Calculated properties

- VRe3 (space group Pm-3n), (100) surface, another cut: r²SCAN γ_surf 3.06 J/m²
- (331)-oriented Rh2ScTi surface (space group Fm-3m): r²SCAN γ_surf 1.76 J/m²
- (001)-oriented LuNbOs2 surface (space group P4/mmm): r²SCAN γ_surf 2.42 J/m²
- (110)-oriented B2CRh2Y surface (space group I4/mmm): r²SCAN γ_surf 1.87 J/m²